Computed values

With LDA, we obtain for A15 V3Pb (Pm-3n) (remark: doubtful: it includes the strain energy of another functional's geometry) a formation energy per atom of 0.22 eV per atom.
With rVV10, we obtain for hexagonal ReSeTe (P-6m2) a net spin moment of 0.10 μ_B/atom.
With PET-OMat-S (machine-learned potential), we obtain for orthorhombic ordered Ta0.2Nb0.8 (Fmmm) a minimum optical phonon frequency ω_min at the Γ point (imaginary modes negative) of 30.30 cm^-1.
Calculations on orthorhombic AgInSn (Imm2) with SCAN yield a DOS near E_F (about ±0.2 eV) of 0.363 states/eV per atom and a Fermi velocity averaged over the Fermi surface of 11.70 10⁵ m/s.
Calculations on Hf3W3Ti2C4 (P3m1) with GGA-PBEsol yield a calculated density of 12.41 g/cm³, a mean nearest-neighbour (NN) spacing of 2.308 Å, a cell parameter a of 3.105 Å, a c-axis length of 19.72 Å and an average Ti-site bond length (12 nearest neighbors) of 3.058 Å.
With optB88-vdW, we obtain for dyscrasite (Ag3Sb) (Pmm2) a DOS near E_F (about ±0.2 eV) of 0.309 states/eV per atom and a Fermi velocity averaged over the Fermi surface of 8.988 10⁵ m/s.
Calculations on hexagonal HfSeTe (P6_3mc) with r2SCAN+rVV10 yield a formation energy per atom of -1.09 eV per atom.
With revPBE, we obtain for rhombohedral Ta4MoC5 (R-3m) (remark: doubtful: it includes the strain energy of another functional's geometry) a formation energy per atom of -0.49 eV per atom.
With GGA-PBEsol, we obtain for Zn5S3Se2 (R3m) (+3% shear strain between [11-20] and [1-100]) a calculated E_g^dir of 1.322 eV.
Calculations on trigonal ordered MoS0.5Se1.5 (P-3m1) (+0.75% biaxial strain in the (0001) plane) with r2SCAN+D3(BJ) yield a cell parameter a of 3.290 Å, a c-axis length of 25.61 Å, a calculated density of 6.376 g/cm³, a mean nearest-neighbour (NN) spacing of 2.491 Å, a minimum distance from Mo to its nearest neighbors of 2.422 Å and a distance from molybdenum to the furthest atom in its first coordination sphere of 2.531 Å.
Calculations on monoclinic Ba4Zn2AsPBi2 (Cm) (+3% biaxial strain in the (001) plane) with GGA-PBE yield a hole conductivity effective mass (directional harmonic mean) of 0.217 m0, a strain energy E_s of 9.533 meV per atom and a mean in-plane stress σ_∥ (positive = tensile) of 1.606 GPa.
With GGA-PBE, we obtain for R-Nb2O5 (C2/m) (+1% uniaxial strain along [100]) an effective mass of electrons of 0.57 m0. As measured, unstrained Nb2O5 (phase not stated) has an electron mass of 3 m_e (density-of-states).
Calculations on tetragonal HoCoCd2Ga3 (P-4m2) (+1.5% biaxial strain in the (001) plane) with MACE-MPA-0 (machine-learned potential) yield a strain energy E_s of 3.040 meV per atom and a mean in-plane stress σ_∥ (positive = tensile) of 1.620 GPa.
Calculations on rhombohedral Sc3YBN5 (R3m) with GGA-PBE (remark: without LO-TO splitting) yield a top zone-centre optical mode of 691 cm^-1.
Calculations on rhombohedral Al4C3 (R-3m) (+3% biaxial strain in the (11-20) plane) with GGA-PBEsol yield a calculated E_g^dir of 1.644 eV.
Calculations on orthorhombic TaTi2Si6 (C222) with MACE-MPA-0 (machine-learned potential) (remark: without LO-TO splitting) yield a top zone-centre optical mode of 397 cm^-1.
With GGA-PBEsol, we obtain for monoclinic PtNiAu2 (P2/m) (on the lattice of PtPdAu2) a largest single-site spin moment (m_max) of 0.382 Bohr magnetons.
Calculations on orthorhombic RuCo3Si8 (Cmmm) (-2.25% biaxial strain in the (001) plane) with GFN1-xTB (tight binding) yield a strain energy E_s of 8.761 meV per atom and a mean in-plane stress σ_∥ (positive = tensile) of -4.458 GPa.
Calculations on orthorhombic MnSnO4 (Cmmm) with mBJ yield a hole conductivity effective mass (directional harmonic mean) of 2.059 m0 and a largest single-site spin moment (m_max) of 2.611 Bohr magnetons.
With PET-MAD-S 1.6 (machine-learned potential), we obtain for tetragonal MgCu2PbTe4 (I-4) (remark: without LO-TO splitting) a top zone-centre optical mode of 257 cm^-1.
With PBE+U, we obtain for tetragonal CaMn2F8 (I422) a cell parameter a of 5.406 Å and a c-axis length of 10.76 Å.
Calculations on Pb7S6Se (C2/m) (+1% uniaxial strain along [001]) with r²SCAN yield a distance from lead to the furthest atom in its first coordination sphere of 3.061 Å and a mean transverse normal strain of -0.338 %.
Calculations on a 2D sheet of MoSSe (-1% biaxial strain in its plane) with GGA-PBE yield a mean nearest-neighbour (NN) spacing of 2.451 Å, a height difference Δz between the highest and lowest atoms of 3.255 Å, a minimum distance from S to its nearest neighbors of 2.412 Å and a distance from sulfur to the furthest atom in its first coordination sphere of 2.412 Å.
With GGA-PBE, we obtain for monoclinic ScAlO3 (Cm) (+2% biaxial strain in the (100) plane) a cell parameter a of 12.41 Å, a b lattice parameter of 3.203 Å, a c-axis length of 6.082 Å, a calculated density of 3.412 g/cm³, a mean nearest-neighbour (NN) spacing of 1.884 Å and a minimum distance from O to its nearest neighbors of 1.828 Å. In the lab, unstrained ScAlO3 (perovskite, Pnma) shows a density of 4.28 g/cm³.